Calculated properties

## C2CoLa (Cc)
r²SCAN results
formation energy: -0.37 eV/atom

## (11-20)-oriented CuGdGe surface (P6_3/mmc), 6.3 Å thin film
PBEsol results
mean distance to the nearest neighbour: 2.576 Å
distance between the film's outermost nuclei: 4.407 Å
shortest distance between two atoms: 2.373 Å

## BCr2 (I4/mcm), Mn dopant on a Cr site, 1 of 16 replaced
r2SCAN+rVV10 results
density of states within about 0.4 eV of the Fermi level: 0.751 states/eV per atom

## Cd2HgZnTe4 (Pmm2), I substituting for Te (next to 2 Cd, 1 Hg and 1 Zn), 1 in 16
HSE06 results
computed widest gap near the Fermi level: 1.046 eV
computed gap between filled and empty levels: 0.000 eV

## Cu3NiRu3 (Fmm2)
N12 results
computed band gap: 0.00 eV

## (010)-oriented CdCl2OPb surface (P2_1/c), 18.1 Å thin film
HSEsol results
electron affinity: 3.43 eV

## F6FeY, Co dopant on a Fe site in a sheet, with 16.7% cobalt
r²SCAN results
electron affinity: 7.26 eV

## (100)-oriented AsCuOPd surface (P4/nmm), 5.8 Å thin film
r²SCAN results
work function: 5.09 eV

## Sc6SiSe5 (C2/m), (010) surface, 5.7 Å film
r²SCAN results
density of states within about 0.2 eV of the Fermi level: 0.430 states/eV per atom

## BaSrTiRuO6 (F-43m)
HSE03 results
computed band gap: 0.00 eV

## (101)-oriented Rh5Zn surface (P4/mmm), 7.8 Å thin film
HSE12s results
density of states within about 0.2 eV of the Fermi level: 0.751 states/eV per atom

## C6Hf3NbTa2 (P-3m1), Pb dopant on a Hf site (site 2 of 2), 1 of 9 replaced
r²SCAN results
lattice constant a: 3.222 Å
lattice constant c: 15.98 Å
mean distance from the doped site to its 6 nearest neighbours: 2.432 Å
change in volume per atom: 1.838 %

## (100)-oriented CaGaIr2Si surface (P4/nmm), 6.2 Å thin film
PBEsol results
density of states within about 0.2 eV of the Fermi level: 0.420 states/eV per atom

## Co4Pt2TaTi (Pmm2), neutral Pt-on-Ta antisite defect, 32-atom supercell
PBEsol results
density of states within about 0.4 eV of the Fermi level: 0.956 states/eV per atom
spin polarisation near the Fermi level: -42.96 %
net spin moment of the cell: 14 μB
largest spin moment on one atom: 1.168 μB

## Ni4CuIn (F-43m)
HSEsol results
remark: not the ground state; doubtful
density of states within about 0.4 eV of the Fermi level: 0.612 states/eV per atom

## Cd6Se5Te (P1)
HSE06 results
remark: doubtful: it includes the strain energy of another functional's geometry
formation energy: -0.61 eV/atom